CO on TiN(111) with surface NH groups at full coverage in the next nitrogen lattice positions, molecular adsorption, coverage 1.08 nm⁻² / RPBE (remark: an idealized termination; a bond of the surface opens) / d_min(C_ads-N_surf): 1.22 Å